Calculations on monoclinic silver carbonate (under +2.4% shear between [100] and [010]) with HSE06@PBE yield a computed smallest direct gap of 2.586 eV.
With DFT (PBE), we obtain for Ni4FePt3 (I4/mmm) (remark: doubtful) a spin polarisation near the Fermi level of -57.43 %.
With DFT (PBEsol), we obtain for Al2PtZr (Pmma, orthorhombic) a density of states within about 0.2 eV of the Fermi level of 0.507 states/eV per atom.
With PBE+D3(BJ), we obtain for As2Ga3InN2 (Amm2, orthorhombic) a formation energy of -0.05 eV/atom.
With DFT (PBEsol), we obtain for Al2LaO6Y (R32, rhombohedral) (under biaxial strain of +1.6% in the (0001) plane, other dimensions fixed) a mean distance to the nearest neighbour of 2.007 Å, a shortest distance from Y to its first shell of neighbours of 2.293 Å and a longest distance from Y to its first shell of neighbours of 2.293 Å.
With PET-OMAD-S (machine-learned potential), we obtain for FeNi2Ti2Zr (P2_1/m, monoclinic) (+2% (001) biaxial strain) a volume of 14.2 Å³/atom.
Calculations on K2La2O7Sr3 (Immm, orthorhombic) with optB88-vdW yield a volume of 18.6 Å³/atom.
With r2SCAN meta-GGA, we obtain for Pb2NbZrO6 (Fm-3m) a density of states within about 0.2 eV of the Fermi level of 0.393 states/eV per atom.
Calculations on Cd2HgSe3 (P3m1) with r2SCANh yield a computed band gap of 0.85 eV.
With r2SCAN meta-GGA, we obtain for a sheet of PtTe a density of states within about 0.2 eV of the Fermi level of 0.545 states/eV per atom.
With MS2, we obtain for ordered Hf0.6Zr0.4N (R-3m, rhombohedral) (under 8 GPa pressure) a density of states within about 0.2 eV of the Fermi level of 0.313 states/eV per atom.
Calculations on O6PbRu2Sr (I-42m, tetragonal) with MACE-MPA-0 (machine-learned potential) yield a volume of 12.7 Å³/atom.